First-principles data

formula & space group & case & theory & remark & result \\
\hline
EuAg2SiS4 & #23 & 151Eu Mössbauer effect & r2SCAN & - & Eu isomer shift relative to EuF3 -14.3 mm/s; Eu quadrupole coupling constant -10.91 mm/s; zz component of the Eu electric-field-gradient tensor in its principal axis system -8.68 ×10²¹ V/m²; EFG asymmetry parameter η at the Eu site 0.07 \\
CaLaBi6 & P4/mmm & - & r2SCAN+rVV10 & - & single-crystal elastic constant C11 63.7 GPa; single-crystal elastic constant C12 53.2 GPa; single-crystal elastic constant C13 49.6 GPa; single-crystal elastic constant C33 63.8 GPa; single-crystal elastic constant C44 18.6 GPa; single-crystal elastic constant C66 23.6 GPa \\
Ti3Co5P4 & Pm & - & r2SCAN & - & plasma frequency 1.44 eV; vF,rms 1.61 ×10⁵ m/s; resistivity–mean free path product (ρλ) 41.3 ×10⁻¹⁶ Ω m²; ωp,min 1.04 eV; largest principal plasma frequency 1.77 eV; best-axis ρλ 26.8 ×10⁻¹⁶ Ω m² \\
Nb2CSe2 & #166 & - & r2SCAN+rVV10 & - & modulus of rigidity 40.0 GPa; tensile modulus 100 GPa; Poisson's ratio ν 0.25; D_calc 6.76 g/cm³; bulk modulus −V(∂P/∂V) 49.7 GPa; universal elastic anisotropy (AU) 8.1 \\
HfZr4Zn3 & P4/mmm & - & r2SCAN & - & single-crystal elastic constant C11 158 GPa; single-crystal elastic constant C12 74.2 GPa; single-crystal elastic constant C13 98.0 GPa; single-crystal elastic constant C33 130 GPa; single-crystal elastic constant C44 79.8 GPa; single-crystal elastic constant C66 54.9 GPa \\
Mo2O3(PO4)2 & P21/m & - & r2SCAN shifted to the HSE06 gap & - & threshold energy for direct absorption of 1 per micrometer 3.17 eV; calculated optical absorption onset relative to Eg 0.04 eV; threshold energy for direct absorption of 10 per micrometer 3.81 eV; direct absorption coefficient at 589 nm 0.00 per μm; ideal solar cell efficiency for a 0.5 μm thick absorber with direct absorption only 2.4 % \\
CdI2-type CoBr2 & - & - & r2SCAN+U+rVV10 & - & energy separation to the next valence band of the same spin 0.00 eV \\
Ge2Te2S & #36 & - & r2SCAN+rVV10 & - & partial DOS of Ge 4s states at EF per eV and Ge atom 0.16; partial DOS of Ge 4p states at EF per eV and Ge atom 0.11; partial DOS of Te 5s states at EF per eV and Te atom 0.017; partial DOS of Te 5p states at EF per eV and Te atom 0.54; partial DOS of S 3p states at EF per eV and S atom 0.20 \\
KAg2AlF6 & #148 & - & r2SCAN & - & zz component of the K electric-field-gradient tensor in its principal axis system 1.58 ×10²¹ V/m²; EFG asymmetry parameter η at the K site 0.00; magnitude of the K quadrupole coupling constant 2.30 MHz; max. NQR freq. (K) 1.15 MHz; zz component of the Ag electric-field-gradient tensor in its principal axis system 6.23 ×10²¹ V/m²; EFG asymmetry parameter η at the Ag site 0.00 \\
Zr2TeSe2 & #71 & - & r2SCAN+rVV10 & - & modulus of rigidity 42.2 GPa; tensile modulus 104 GPa; Poisson's ratio ν 0.24; D_calc 6.26 g/cm³; bulk modulus −V(∂P/∂V) 64.7 GPa; universal elastic anisotropy (AU) 1.4 \\
PbZnP2O7 & P21/c & - & r2SCAN shifted to the HSE06 gap & - & long-wavelength refractive index 1.78; electronic dielectric constant 3.18; refractive index n (λ = 589 nm) 1.81; long-wavelength birefringence 0.025; 589 nm birefringence 0.026; Vd 47 \\
MnGa2I4Br4 & C2/m & - & r2SCAN+U+rVV10 & - & electron effective mass along the a axis 0.44 m_e; electron effective mass along [010] 0.84 m_e; effective mass of electrons along the ab-plane normal 2.3 m_e \\
Mn2Pd6Sn & #2 & - & r2SCAN & - & zz component of the Mn electric-field-gradient tensor in its principal axis system 1.69 ×10²¹ V/m²; EFG asymmetry parameter η at the Mn site 0.78; magnitude of the Mn quadrupole coupling constant 13.5 MHz; max. NQR freq. (Mn) 3.71 MHz; zz component of the Sn electric-field-gradient tensor in its principal axis system -3.94 ×10²¹ V/m²; EFG asymmetry parameter η at the Sn site 0.54 \\
SrMg2InSn & #107 & - & r2SCAN & metallic, and in good metals electrons carry most of the heat & carrier thermal conductivity at 300 K according to the Wiedemann–Franz law 50 W m⁻¹ K⁻¹; ratio of bulk to shear moduli (K/G) 1.40; longitudinal sound velocity 4.29 km s⁻¹; transverse acoustic velocity 2.60 km s⁻¹; mean acoustic wave velocity 2.87 km s⁻¹; Debye temperature 282 K; minimum lattice thermal conductivity κ_min 0.57 W m⁻¹ K⁻¹ \\
ScRhSi2 & #62 & - & r2SCAN & - & wavelength of the dip in R(λ) 720 nm; reflectivity at the dip 47 % \\
SrCu6Ga4 & P-6m2 & - & r2SCAN & - & zz component of the Sr electric-field-gradient tensor in its principal axis system -1.16 ×10²¹ V/m²; EFG asymmetry parameter η at the Sr site 0.00; magnitude of the Sr quadrupole coupling constant 8.57 MHz; max. NQR freq. (Sr) 1.43 MHz \\
NaCl-type PuAs & - & - & r2SCAN+rVV10 & - & wavelength of the dip in R(λ) 400 nm; reflectivity at the dip 29 % \\
NiCr2Ti3(PO4)6 & #1 & - & r2SCAN+U & - & average Bader charge of Ni 1.47 e; average Bader charge of Cr 1.60 e; average Bader charge of Ti 2.48 e; average Bader charge of P 3.90 e; average Bader charge of O -1.48 e \\
Na6Ni3MnSb2O12 & #3 & - & r2SCAN+U & - & ΔHf -1.78 eV per atom \\
YAg2Sn3Se6 & #12 & - & r2SCAN+rVV10 & - & CIE 1976 lightness 70; CIELAB red-green coordinate a* -2; CIELAB b* (+ yellow, − blue) -5; CIELAB chroma C* 5 \\
Ca2GeO4 & Pnma & - & r2SCAN & - & ratio of bulk to shear moduli (K/G) 1.94; longitudinal sound velocity 6.64 km s⁻¹; transverse acoustic velocity 3.67 km s⁻¹; mean acoustic wave velocity 4.09 km s⁻¹; Debye temperature 500 K; minimum lattice thermal conductivity κ_min 1.3 W m⁻¹ K⁻¹ \\
LaScZn10 & #47 & - & r2SCAN & - & calculated energy band gap 0.00 eV \\
Mg30NiCrO32 & #123 & - & r2SCAN+U shifted to the HSE06 gap & - & calculated optical absorption onset relative to Eg 3.62 eV; threshold energy for direct absorption of 10 per micrometer 6.99 eV; direct absorption coefficient at 589 nm 0.00 per μm; ideal solar cell efficiency for a 0.5 μm thick absorber with direct absorption only 0.2 % \\
Ta2Nb5Co6 & #166 & - & r2SCAN & - & partial DOS of Ta 5d states at EF per eV and Ta atom 0.72; partial DOS of Nb 4d states at EF per eV and Nb atom 0.89; partial DOS of Co 3d states at EF per eV and Co atom 0.76 \\
MgAg8In2 & #12 & - & r2SCAN & - & Fermi-level density of states 0.26 per eV per atom \\
WAs2 & #36 & - & r2SCAN & - & N(EF) with SOC 0.18 per eV per atom \\
MnPtTiO6 & #163 & - & r2SCAN+U & - & absolute local spin moment on Mn including SOC 2.63 μB \\
Y3Co2Ge4 & #12 & - & r2SCAN & - & number of electrons in occupied 4p states per Ge atom 3.0; centroid of the occupied Ge 4p PDOS (EF = 0) -3.05 eV \\
CaLaRh2N2 & P-4m2 & - & r2SCAN & - & partial DOS of Ca 3d states at EF per eV and Ca atom 0.14; partial DOS of La 5d states at EF per eV and La atom 0.20; partial DOS of La 4f states at EF per eV and La atom 0.049; partial DOS of Rh 4d states at EF per eV and Rh atom 0.52; partial DOS of N 2p states at EF per eV and N atom 0.24 \\
AgGaCl4 & #82 & - & HSE06 & - & calculated energy band gap 4.77 eV \\
PuO3 & Pm-3m & - & r2SCAN & - & absolute local spin moment on Pu including SOC 1.97 μB; absolute local spin moment on O including SOC 0.18 μB; total spin moment (SOC included) 1.84 μB per formula unit \\
RhSnBi & #216 & - & r2SCAN & - & ε2 at 0.5 eV excluding the intraband (Drude) term 44; ε2 at 0.75 eV excluding the intraband (Drude) term 23; ε2 at 1 eV excluding the intraband (Drude) term 26; ε2 at 1.25 eV excluding the intraband (Drude) term 25; ε2 at 1.5 eV excluding the intraband (Drude) term 22; ε2 at 2 eV excluding the intraband (Drude) term 22 \\